First-principles data

With MACE-MPA-0 (machine-learned potential), we obtain for PdRh [P3m1] an average volume per atom of 14.8 Å³ per atom.